Computed values

costibite CoSbS, neutral sulfur-on-cobalt antisite defect (S_{Co}), 24-atom simulation cell / r²SCAN / density of states within about 0.4 eV of the Fermi level: 0.230 states/eV per atom
TiIr₂Al (P4/mmm) / r²SCAN / density of states within about 0.4 eV of the Fermi level: 0.385 states/eV per atom
Ti2CN (P4/mmm) / GGA-PBEsol / density of states within about 0.4 eV of the Fermi level: 0.299 states/eV per atom
TaW3S6Te2 (P3m1) / r²SCAN+D3(BJ) (remark: doubtful) / density of states within about 0.4 eV of the Fermi level: 0.251 states/eV per atom
TaWSSe₃ (P3m1), neutral sulfur vacancy (V_{S}), 24-atom simulation cell / PBE+D3(BJ) / density of states within about 0.4 eV of the Fermi level: 0.421 states/eV per atom
IrCo₃ (P6̄m2) / GGA-PBE / density of states within about 0.4 eV of the Fermi level: 1.133 states/eV per atom / spin polarisation near the Fermi level: -18.70 % / largest spin moment on one atom: 1.666 μB
PdNi₅ (C2/m) / r²SCAN / density of states within about 0.4 eV of the Fermi level: 1.136 states/eV per atom / spin polarisation near the Fermi level: -75.15 % / largest spin moment on one atom: 0.844 μB
Ag₃Al₄ (I4/mmm), neutral nitrogen interstitial (Nᵢ), 35-atom simulation cell / DFT-LDA / density of states within about 0.4 eV of the Fermi level: 0.336 states/eV per atom
TaWC (P3m1), neutral tungsten-on-tantalum antisite defect (W_{Ta}), 27-atom simulation cell / WC / density of states within about 0.4 eV of the Fermi level: 0.364 states/eV per atom
D023 ZrAl₃, mercury atom occupying an aluminum lattice site (Hg_{Al}) (site 3 of 3), dopant: Hg, 16.7% / GGA-PBE / density of states within about 0.4 eV of the Fermi level: 0.337 states/eV per atom
Ga₃N₂As (P3m1), silicon atom occupying a nitrogen lattice site (Si_{N}) (site 1 of 2), substitution level 1/8 / r²SCAN / density of states within about 0.4 eV of the Fermi level: 0.087 states/eV per atom
Hf₃NbN₄ (Pm3̄m) / r²SCAN / density of states within about 0.4 eV of the Fermi level: 0.381 states/eV per atom
ScOs₂ (P6₃/mmc), titanium atom occupying a scandium lattice site (Ti_{Sc}), substitution level 1/12 / r²SCAN+SOC / density of states within about 0.4 eV of the Fermi level: 0.841 states/eV per atom
In2Ga2P3Bi (Cm) / revPBE / density of states within about 0.4 eV of the Fermi level: 0.092 states/eV per atom
Li₂FeCl₄ (Cmmm), neutral iron-on-lithium antisite defect (Fe_{Li}), 28-atom simulation cell / GGA-PBEsol / density of states within about 0.4 eV of the Fermi level: 0.440 states/eV per atom / spin polarisation near the Fermi level: -99.99 % / net spin moment of the cell: 19 μB / largest spin moment on one atom: 3.325 μB
MoReS₄, neutral sulfur vacancy (V_{S}) (next to 1 Mo and 2 Re) in a sheet, 36-atom simulation cell / r²SCAN (remark: doubtful) / density of states within about 0.4 eV of the Fermi level: 0.301 states/eV per atom